Calculated properties

When an O atom (bonded to 1 Ga and 3 Zn; 3.13 Å from the defect) at an O vacancy (charge +2; the missing O was bonded to 2 In and 2 Zn; nearest metals In at 2.2 Å, In at 2.4 Å, Zn at 2.7 Å, Zn at 2.9 Å and Zn at 3.1 Å) in a-InGaZnO₄ obtained at a quenching rate of 270 K ps⁻¹ is calculated with DFT-r2SCAN (remark: such values missed their lab check; a learned potential made the glass), the quadrupole coupling C_Q of ¹⁷O is 1.75 MHz and the field-gradient asymmetry η is 0.41.